crystal	symmetry	system	method	remark	result	measured
CaYPt4Ga2	P-6m2	-	HSE12s	-	volume 19 Å³/atom	-
Ba2Sb2O7	Imma	on the lattice of Sr2Sb2O7	r²SCAN	without LO-TO splitting	highest zone-center phonon 826 cm-1	-
monoclinic ReMo2SSe5	Cm	(001) plane strained biaxially by -2.4%, remaining dimensions unchanged	r2SCAN+D3(BJ)	-	calculated band gap 0.0 eV	-
tetragonal CuAlI4 (copper aluminum iodide)	I-4	-	r²SCAN	without LO-TO splitting	highest zone-center phonon 324 cm-1	-
calcite-type magnesium carbonate	-	(0001) plane strained biaxially by +1.5%, remaining dimensions unchanged	WC	-	electron effective mass 1.16 m_e	-
orthorhombic SnCaSeTe	Pmm2	-	HSEsol	-	calculated smallest direct gap 0.638 eV	-
monoclinic PbHfGe2O8	C2/m	-	r²SCAN	-	electron effective mass 0.30 m_e	-
tetragonal zinc tantalate	P42/mnm	-3% axial strain in the [001] direction	DD-r2SCANH	-	calculated smallest direct gap 5.065 eV	unstrained ZnTa2O6 (Pbcn): band gap 4.36 eV